Q: What does r²SCAN+rVV10 give for rhombohedral Po2ScTl (R-3m)?
A: The formation energy is -0.83 eV/atom.